First-principles data

According to r²SCAN+rVV10, C$_{18}$H$_{46}$Cl$_{2}$N$_{2}$O$_{2}$Si$_{2}$ in #2 has a G-modulus of 5.6 GPa, a modulus of elasticity of 14.6 GPa, a Poisson ratio of 0.30, a mass per unit volume of 1.20 g/cc, a bulk modulus (K) of 11.5 GPa and an elastic anisotropy index Aᵁ of 1.9. At the r2SCAN meta-GGA level, Tb$_{3}$FeB$_{7}$ in #63 shows a G-modulus of 144 GPa, a modulus of elasticity of 336 GPa, a Poisson ratio of 0.17, a mass per unit volume of 8.02 g/cc, a bulk modulus (K) of 169 GPa and an elastic anisotropy index Aᵁ of 0.05. According to r²SCAN+rVV10, CoPtSe$_{4}$ in #12 has a G-modulus of 34.8 GPa, a modulus of elasticity of 88.9 GPa, a Poisson ratio of 0.28, a mass per unit volume of 8.25 g/cc, a bulk modulus (K) of 56.3 GPa and an elastic anisotropy index Aᵁ of 2.0. At the r2SCAN meta-GGA level, Mg$_{3}$Cu in #62 shows a G-modulus of 25.0 GPa, a modulus of elasticity of 64.7 GPa, a Poisson ratio of 0.29, a mass per unit volume of 2.92 g/cc, a bulk modulus (K) of 52.4 GPa and an elastic anisotropy index Aᵁ of 0.84. At the r2SCAN meta-GGA level, LuNi4Sn in F-43m shows a G-modulus of 58.8 GPa, a modulus of elasticity of 157 GPa, a Poisson ratio of 0.33, a mass per unit volume of 10.6 g/cc, a bulk modulus (K) of 159 GPa and an elastic anisotropy index Aᵁ of 0.22. According to r2SCAN meta-GGA, Sc$_{6}$C$_{2}$S in #162 has a G-modulus of 35.5 GPa, a modulus of elasticity of 92.7 GPa, a Poisson ratio of 0.30, a mass per unit volume of 3.17 g/cc, a bulk modulus (K) of 78.4 GPa and an elastic anisotropy index Aᵁ of 6.2. At the r2SCAN meta-GGA level, Y$_{2}$NiPt$_{3}$Ge$_{4}$ in #115 shows a G-modulus of 27.5 GPa, a modulus of elasticity of 77.3 GPa, a Poisson ratio of 0.41, a mass per unit volume of 10.3 g/cc, a bulk modulus (K) of 138 GPa and an elastic anisotropy index Aᵁ of 1.9. According to r2SCAN meta-GGA, MgRhAl$_{5}$ in #123 has a G-modulus of 42.3 GPa, a modulus of elasticity of 111 GPa, a Poisson ratio of 0.31, a mass per unit volume of 3.70 g/cc, a bulk modulus (K) of 97.6 GPa and an elastic anisotropy index Aᵁ of 1.5. At the r2SCAN meta-GGA level, VPd$_{3}$Cu$_{2}$ in #123 shows a G-modulus of 59.6 GPa, a modulus of elasticity of 160 GPa, a Poisson ratio of 0.34, a mass per unit volume of 10.1 g/cc, a bulk modulus (K) of 170 GPa and an elastic anisotropy index Aᵁ of 2.1. At the r2SCAN meta-GGA level, CaLaNi$_{4}$ in #216 shows a G-modulus of 35.1 GPa, a modulus of elasticity of 94.6 GPa, a Poisson ratio of 0.35, a mass per unit volume of 7.34 g/cc, a bulk modulus (K) of 104 GPa and an elastic anisotropy index Aᵁ of 0.26. At the r2SCAN meta-GGA level, ordered SrCu$_{2}$Sb$_{0.5}$As$_{1.5}$ in #115 shows a G-modulus of 35.6 GPa, a modulus of elasticity of 92.8 GPa, a Poisson ratio of 0.30, a mass per unit volume of 6.60 g/cc, a bulk modulus (K) of 78.7 GPa and an elastic anisotropy index Aᵁ of 0.25. At the r²SCAN+U level, nickel(II) metaphosphate in #15 shows a G-modulus of 47.4 GPa, a modulus of elasticity of 118 GPa, a Poisson ratio of 0.24, a mass per unit volume of 3.46 g/cc, a bulk modulus (K) of 74.8 GPa and an elastic anisotropy index Aᵁ of 0.54. At the r2SCAN meta-GGA level, YCr$_{6}$S$_{8}$ in #148 shows a G-modulus of 35.5 GPa, a modulus of elasticity of 90.8 GPa, a Poisson ratio of 0.28, a mass per unit volume of 4.07 g/cc, a bulk modulus (K) of 65.4 GPa and an elastic anisotropy index Aᵁ of 1.4. At the r²SCAN+rVV10 level, CuC$_{10}$N$_{3}$H$_{9}$Cl$_{2}$ in #5 shows a G-modulus of 6.9 GPa, a modulus of elasticity of 17.9 GPa, a Poisson ratio of 0.30, a mass per unit volume of 1.90 g/cc, a bulk modulus (K) of 13.8 GPa and an elastic anisotropy index Aᵁ of 2.5. According to r²SCAN+rVV10, K$_{3}$SiSe$_{3}$ in #12 has a G-modulus of 13.7 GPa, a modulus of elasticity of 34.1 GPa, a Poisson ratio of 0.25, a mass per unit volume of 3.02 g/cc, a bulk modulus (K) of 22.2 GPa and an elastic anisotropy index Aᵁ of 0.50. According to r²SCAN+U, Ni$_{3}$Mn$_{3}$Te$_{2}$O$_{16}$ in #8 has a G-modulus of 73.5 GPa, a modulus of elasticity of 185 GPa, a Poisson ratio of 0.26, a mass per unit volume of 5.42 g/cc, a bulk modulus (K) of 128 GPa and an elastic anisotropy index Aᵁ of 0.06. According to r²SCAN+rVV10, 1T-tantalum disulphide has a G-modulus of 34.8 GPa, a modulus of elasticity of 84.4 GPa, a Poisson ratio of 0.21, a mass per unit volume of 6.97 g/cc, a bulk modulus (K) of 38.5 GPa and an elastic anisotropy index Aᵁ of 4.3. When it is measured, the density is 7.16 g/cm³ (1s, x-ray). At the r2SCAN meta-GGA level, MgCr2Pd8 in C2/m shows a G-modulus of 60.7 GPa, a modulus of elasticity of 161 GPa, a Poisson ratio of 0.33, a mass per unit volume of 9.93 g/cc, a bulk modulus (K) of 155 GPa and an elastic anisotropy index Aᵁ of 0.91. At the r2SCAN meta-GGA level, BaCuScS$_{3}$ in #63 shows a G-modulus of 39.0 GPa, a modulus of elasticity of 97.6 GPa, a Poisson ratio of 0.25, a mass per unit volume of 4.43 g/cc, a bulk modulus (K) of 64.8 GPa and an elastic anisotropy index Aᵁ of 0.40. At the r²SCAN+rVV10 level, BaLaAuSe$_{3}$ in #63 shows a G-modulus of 21.8 GPa, a modulus of elasticity of 56.9 GPa, a Poisson ratio of 0.30, a mass per unit volume of 6.97 g/cc, a bulk modulus (K) of 48.1 GPa and an elastic anisotropy index Aᵁ of 1.6. According to r2SCAN meta-GGA, CuVO$_{3}$ in #8 has a G-modulus of 12.3 GPa, a modulus of elasticity of 30.2 GPa, a Poisson ratio of 0.23, a mass per unit volume of 3.70 g/cc, a bulk modulus (K) of 10.8 GPa and an elastic anisotropy index Aᵁ of 10. At the r²SCAN+rVV10 level, Y$_{4}$Bi$_{3}$As in #65 shows a G-modulus of 40.9 GPa, a modulus of elasticity of 101 GPa, a Poisson ratio of 0.24, a mass per unit volume of 7.47 g/cc, a bulk modulus (K) of 65.2 GPa and an elastic anisotropy index Aᵁ of 0.95. According to r²SCAN+rVV10, BaAg$_{2}$GeSe$_{2}$S$_{2}$ in #5 has a G-modulus of 17.5 GPa, a modulus of elasticity of 46.4 GPa, a Poisson ratio of 0.32, a mass per unit volume of 5.42 g/cc, a bulk modulus (K) of 39.9 GPa and an elastic anisotropy index Aᵁ of 0.73. According to r2SCAN meta-GGA, ordered ZnSe$_{0.75}$S$_{0.25}$ in #215 has a G-modulus of 31.3 GPa, a modulus of elasticity of 81.4 GPa, a Poisson ratio of 0.30, a mass per unit volume of 5.02 g/cc, a bulk modulus (K) of 68.0 GPa and an elastic anisotropy index Aᵁ of 0.82. According to r²SCAN+U, K$_{2}$UTaO$_{6}$ in #225 has a G-modulus of 90.0 GPa, a modulus of elasticity of 230 GPa, a Poisson ratio of 0.28, a mass per unit volume of 6.88 g/cc, a bulk modulus (K) of 173 GPa and an elastic anisotropy index Aᵁ of 0.48. At the r2SCAN meta-GGA level, Cu$_{2}$Au$_{4}$Al in #139 shows a G-modulus of 34.4 GPa, a modulus of elasticity of 95.3 GPa, a Poisson ratio of 0.38, a mass per unit volume of 13.6 g/cc, a bulk modulus (K) of 137 GPa and an elastic anisotropy index Aᵁ of 2.6. At the r2SCAN meta-GGA level, anorthite (CAS2) in #2 shows a G-modulus of 43.7 GPa, a modulus of elasticity of 113 GPa, a Poisson ratio of 0.29, a mass per unit volume of 2.77 g/cc, a bulk modulus (K) of 87.1 GPa and an elastic anisotropy index Aᵁ of 0.74. As measured, CaAl2Si2O8 (P-1) has a shear modulus of 39.9 GPa (anorthite, 298 K, Voigt-Reuss-Hill average), a Young's modulus of 99 GPa (Ca-feldspar), a Poisson's ratio of 0.29 (anorthite, 298 K, average over crystal directions), a density of 2.8 g/cm³ (anorthite, specific gravity) and a bulk modulus of 80 GPa (anorthite, single crystal, high-pressure X-ray diffraction). According to r2SCAN meta-GGA, RhIrGe$_{4}$ in #15 has a G-modulus of 20.4 GPa, a modulus of elasticity of 58.6 GPa, a Poisson ratio of 0.43, a mass per unit volume of 9.46 g/cc, a bulk modulus (K) of 147 GPa and an elastic anisotropy index Aᵁ of 0.12. At the r2SCAN meta-GGA level, Sc$_{2}$InSn$_{3}$ in #141 shows a G-modulus of 42.2 GPa, a modulus of elasticity of 105 GPa, a Poisson ratio of 0.25, a mass per unit volume of 6.68 g/cc, a bulk modulus (K) of 69.0 GPa and an elastic anisotropy index Aᵁ of 0.48. At the r2SCAN meta-GGA level, Zr$_{2}$TiGa in #123 shows a G-modulus of 47.0 GPa, a modulus of elasticity of 122 GPa, a Poisson ratio of 0.30, a mass per unit volume of 6.37 g/cc, a bulk modulus (K) of 101 GPa and an elastic anisotropy index Aᵁ of 0.83. At the r2SCAN meta-GGA level, Ba$_{4}$Ca$_{3}$Mg in #123 shows a G-modulus of 6.4 GPa, a modulus of elasticity of 16.5 GPa, a Poisson ratio of 0.28, a mass per unit volume of 2.80 g/cc, a bulk modulus (K) of 12.7 GPa and an elastic anisotropy index Aᵁ of 4.0. According to r2SCAN meta-GGA, CaLa$_{2}$PdO$_{6}$ in #14 has a G-modulus of 60.6 GPa, a modulus of elasticity of 160 GPa, a Poisson ratio of 0.32, a mass per unit volume of 6.32 g/cc, a bulk modulus (K) of 146 GPa and an elastic anisotropy index Aᵁ of 0.56.